* a (100) superlattice of anatase TiO2 and ZrO2, 3 and 1 cation planes in turn, stress-free, space group P21/m, the ideal anatase cell's axes, single domain at 0 K and fixed strain: LDA (remark: the same calculation in r2SCAN+rVV10 missed its lab check) average static permittivity ⟨ε$_s$⟩ 50.4, static dielectric constant perpendicular to the layers 75.8, static k-value in the a direction 75.9, ε$_b$(0) 50.5, static dielectric constant along c 24.8
* perovskite CaTiO$_3$ with 1 Ti replaced by Ce in a supercell of 8 formula units, stress-free, space group P1, pseudocubic axes a ≤ b ≤ c, single domain at 0 K and fixed strain: PBEsol (remark: the same calculation in r2SCAN+rVV10 missed its lab check; the cell is polar, so this may be a frozen ferroelectric's response; r2SCAN+rVV10 overestimates undoped CaTiO3's permittivity) average static permittivity ⟨ε$_s$⟩ 65.1, static k-value in the a direction 69.1, ε$_b$(0) 66.6, static dielectric constant along c 59.6
* Tb-doped tetragonal (P42/nmc) Hf$_{0.5}$Zr$_{0.5}$O$_2$ with Tb on 18.8% of cation sites and compensating vacancies on 4.69% of O sites, stress-free, Hf$_{13}$Zr$_{13}$Tb$_6$O$_{61}$ SQS supercell, one configuration: LDA (remark: the same calculation in r2SCAN+rVV10 missed its lab check; the tetragonal cell is distorted, and is tetragonal only on average; nearer to cubic than to tetragonal) mean static dielectric constant at fixed strain 28.6, smallest principal value of ε$_r$^S (static) 26.1, intermediate principal clamped static permittivity ε^S 27.7, maximum principal value of the clamped static dielectric tensor (constant strain) 32.0
* perovskite BaTiO3 with 2 Ca for Ba and 2 Zr for Ti in 8 formula units, one quasi-random cell, stress-free, space group Cm, pseudocubic axes a ≤ b ≤ c, single domain at 0 K and fixed strain: PBEsol (remark: the same calculation in r2SCAN+rVV10 missed its lab check; functionals disagree over twofold along one direction; the cell is polar, so this may be a frozen ferroelectric's response; its symmetry isn't settled) average static permittivity ⟨ε$_s$⟩ 52.0, static k-value in the a direction 64.9, ε$_b$(0) 64.9, static dielectric constant along c 26.4
* cation-codoped polar orthorhombic HfO$_2$ containing Y (12.5% of cation sites) and Mo (6.25% of cation sites), stress-free, Hf$_{26}$Y$_4$Mo$_2$O$_{64}$ SQS supercell, one configuration: PBEsol mean static dielectric constant at fixed strain 24.4, ε$_a$ at fixed strain (static, long axis) 20.5, ε$_b$ at fixed strain (static) 27.4, ε$_{33}$^S (static, polar axis c) 25.2
* perovskite SrZrO$_3$ with 2 Zr replaced by Hf in a supercell of 8 formula units, one special quasirandom structure, stress-free geometry, space group P21/m, pseudocubic a ≤ b ≤ c, mechanically clamped single domain at 0 K: LDA (remark: the same calculation in r2SCAN+rVV10 missed its lab check) average static permittivity ⟨ε$_s$⟩ 31.5, static k-value in the a direction 33.3, ε$_b$(0) 30.4, static dielectric constant along c 30.9
* perovskite PbTiO3 with 6 Zr for Ti in 8 formula units, one quasi-random cell, stress-free, space group Cc, pseudocubic axes a ≤ b ≤ c, single domain at 0 K and fixed strain: r²SCAN+rVV10 with PBEsol's Born charges and ε∞ (remark: this method missed its lab check; the cell is polar, so this may be a frozen ferroelectric's response) average static permittivity ⟨ε$_s$⟩ 95.2, static k-value in the a direction 111, ε$_b$(0) 111, static dielectric constant along c 63.1